First-principles data

non-crystalline Ga₂O₃, O atom (of a hydroxyl; neighbours Ga at 1.88 Å (which has 4 O), Ga at 1.96 Å (5 O); H at 0.982 Å; 0.98 Å from the defect) at interstitial H (charge +1; as a hydroxyl; nearest metals Ga at 2.5 Å, Ga at 2.5 Å, Ga at 2.7 Å, Ga at 2.9 Å and Ga at 3.1 Å); HSE06 on r2SCAN geometries (remark: such values missed their lab check; a learned potential made the glass); quadrupole coupling C_Q of ¹⁷O: 8.21 MHz; field-gradient asymmetry η: 0.38
the aqueous cleavage of the Si-B bond of SiH2(OH)-BH3⁻ (a cluster model of boron-doped silicon) by F⁻ with NH4⁺, 3 further explicit waters, etchant at 1 mol/L, its parts already together, direct path with no adduct; ωB97M-V/C-PCM//B3LYP-D4 (remark: this method missed its lab check); Gibbs energy of the product complex relative to the separated reactants (25 °C): -68.0 kJ/mol
BPSG with an atomic ratio B:P:Si = 3:2:14 (modeled as Si₂₈B₆P₄O₇₅), reaction P-O + HBr → P-Br + H-O of one molecule with one P-O bond, at one 1.58 Å bond picked for a low transition state and for a low product, with the attacked P bonded to 4 O, and the leaving O to 1 P and 1 Si at an angle of 137° to the bond; r2SCAN on r2SCAN+rVV10 geometries (remark: not checked against measurements; the glass is a bond-switching model); energy of the molecule beside the bond before it reacts (relative to the free gas and the empty glass): -0.23 eV
anatase (TiO₂), Y dopant on a Ti site, charge 0, spin 1/2, about C2v symmetry, nucleus: O with 3 Ti at 1.91 to 2.00 Å, 2.67 Å from the atom with the most spin, mean of 4 alike; r2SCAN on HSE06 geometries (remark: a lower, rearranged state exists; in a test radical the isotropic part was over 25% off the all-electron value); isotropic ¹⁷O hyperfine coupling a: -11.8 MHz; axial ¹⁷O hyperfine coupling b (A∥ = a + 2b): -7.98 MHz
diamond cubic Si (Fd-3m), Te on Si's site next to Te on Si's site, charge +1, spin 1/2, about C3v symmetry, nucleus: Si with 3 Si at 2.33 to 2.34 Å and 1 Te at 2.57 Å, with the most spin, mean of 3 alike; HSE06 hybrid DFT (remark: probably depends on the cell's size); net spin on the atom (in its Voronoi cell): 0.085 electrons; net s spin on the atom (in its PAW sphere): 0.002 electrons; net p spin on the atom (in its PAW sphere): 0.028 electrons
breakdown of CH₂CCHC* into CH₂C* and CHC* on an Ir(111) surface carrying a preadsorbed N layer of 3.9 atoms per nm², 1.03 nm² cell; rev-vdW-DF2 (remark: not checked against measurements); reaction energy (each species adsorbed separately): 0.45 eV
β-Si3N4(0001) with 6.0 NH2 and 6.0 NH per nm², band of the antisymmetric Si-N stretch of NH2 bonded to two Si (one mode per cell) at the reacting site before the step N-MoF5* + N2H4 → N-MoF4(NHNH2)* + HF (earlier: MoF6 binds at N-H and loses F as HF; one surface proton had also moved), 1.5 nm² cell; rev-vdW-DF2 (remark: not checked against measurements; less sure, as it couples to atoms that were held); infrared intensity (per cell, field normal to the surface): 2.9 km/mol
reaction Ru(EtCp)2* → Ru(cyclo[C(CHCH3)CHCHCHCH])(EtCp)* + H* on Ru(0001) precovered with 7.5 CO per nm², 1.59 nm² cell; rev-vdW-DF2 (remark: this method missed its lab check on clean surfaces' barriers; any barrier to entering the layer is left out); energy of the transition state relative to the gas-phase reactant: -1.45 eV
diffusion of the pair of substitutional As and a vacancy on Si sites along the (131) twin boundary in C54 TiSi2, with a the shortest axis and c the longest; DFT (PBEsol) (remark: not checked against measurements); segregation energy from the same defect in bulk TiSi2 (negative if bound): -1.24 eV
solid Cu(C14H28N3OS)2 (C14H28N3OS has SMILES CC(C)N(C(=O)N=C([S-])N(C(C)C)C(C)C)C(C)C), molecular crystal, space group P-1, 1 formula unit per primitive cell; r2SCAN-D4//rev-vdW-DF2 (remark: the same calculation in rev-vdW-DF2 missed its lab check on differences between like compounds; melting and decomposition are ignored; this method overstates metal-organics' vapor pressures, on average over tenfold; a very soft mode may overstate the entropy and pressure); log10 of the vapor pressure in Pa (25 °C): -10.4; log10 of the vapor pressure in Pa (225 °C): 2.4; log10 of the vapor pressure in Pa (275 °C): 4.1; log10 of the vapor pressure in Pa (325 °C): 5.5; sublimation temperature at a vapor pressure of 1 Torr: 492 K
4H-SiC, Sc dopant on a Si site adjacent to a Sc dopant on a Si site, on the quasi-cubic site of Si and the quasi-cubic site of Si, net spin 1 μB at charge -1 and 0 μB at charge -2; r2SCAN meta-GGA (remark: the pair isn't bound at some charges; such values missed their lab check); emission width at 0 K (electron capture at charge -1): 0.37 eV; emission width at 0 K (hole capture at charge -2): 0.25 eV
clean germanium (001) 2×1 surface under an equibiaxial in-plane strain of −3.0%, neutral P atom on Ge's site, 1.20 nm² cell; r2SCAN+rVV10 (remark: this method missed its lab check); segregation energy from the ninth atomic layer to the second atomic layer (negative if favourable): -0.70 eV